Calculated properties

At the DFT-r2SCAN level, β-YF3-type GdF₃ shows a density of 7.08 g/cm³, an energy above competing phases of -1053 meV/atom and a cohesive energy of 6.08 eV/atom. Experiment gives it a density of 7.05 g/cm³.

According to DFT-r2SCAN, Be1 N2 Zr1 (Pnma) has a density of 5.08 g/cm³ and a cohesive energy of 6.29 eV/atom.

At the r2SCAN+rVV10 level, Ca1 N2 Th1 (I4₁/amd) shows a density of 7.51 g/cm³, an energy above competing phases of -175 meV/atom and a cohesive energy of 6.24 eV/atom.

According to DFT-r2SCAN, LuTaN2 (P63/mmc) has a density of 13.80 g/cm³, an energy above competing phases of -13 meV/atom, a cohesive energy of 7.19 eV/atom and a states at Fermi level of 0.01 per eV per atom.